| Compound | Space group | Functional | σ$_{abs}$/V for a small spherical nanoparticle in water at λ = 400–700 nm [μm²/μm³] | σ$_{abs}$/V for a small spherical nanoparticle in water at λ = 700–1350 nm [μm²/μm³] |
|---|---|---|---|---|
| Ag$_{3}$Au | Pmmn | r2SCAN | 43 | 0.84 |
| IrNi$_{2}$Sc$_{8}$ | C2/m | r2SCAN | 14 | 5.4 |
| AgIn12Bi3 | P4/mmm | r2SCAN | 7.3 | 1.7 |
| Mg6IrZn | I4/mmm | r2SCAN | 13 | 3.5 |
| CaGe$_{2}$PdPt | P4/nmm | r2SCAN | 32 | 4.2 |
| Ca$_{2}$Ga$_{4}$NiRh$_{3}$ | P-4m2 | r2SCAN | 22 | 4.3 |
| Cu$_{4}$PdSr | F-43m | r2SCAN | 22 | 3.5 |
| Ni$_{9}$Ti$_{2}$Zr | R-3m | r2SCAN | 8.5 | 2.2 |
| Au$_{2}$IrY$_{5}$ | Pbam | r2SCAN | 22 | 6.9 |
| Ca$_{3}$Ir$_{2}$Si$_{3}$ | Cmcm | r2SCAN | 23 | 8.4 |
| Mg4ZnIn5 | P-1 | r2SCAN | 4.6 | 1.5 |
| DyGeNi | Pnma | r2SCAN | 15 | 7.1 |
| K2YbCuCl6 | Fm-3m | r2SCAN+rVV10 | 0.42 | 0.39 |
| Ga$_{4}$Sr$_{3}$ | Cmcm | r2SCAN | 22 | 5.1 |
| LiMgPdSn-type AlCoMnNi | - | r2SCAN | 14 | 9.0 |
| C$_{2}$PTi$_{4}$ | Cmcm | r2SCAN | 13 | 5.9 |
| CuMnPt$_{2}$ | P4/mmm | r2SCAN | 13 | 5.0 |
| SSc$_{2}$Se | R-3m | r2SCAN | 38 | 7.0 |
| Ti4Mo3Rh | Pmmm | r2SCAN | 12 | 4.2 |
| AsPS$_{2}$Zr$_{2}$ | Imm2 | r2SCAN | 7.6 | 5.1 |
| Pd$_{9}$Sb$_{2}$Ta | P4/mmm | r2SCAN | 13 | 3.8 |
| Ag$_{2}$GaMgZn | P3m1 | r2SCAN | 11 | 7.0 |
| HfNbC | Pmn21 | r2SCAN | 13 | 6.1 |
| Al$_{5}$HfSc$_{4}$ | P4/mmm | r2SCAN | 17 | 6.3 |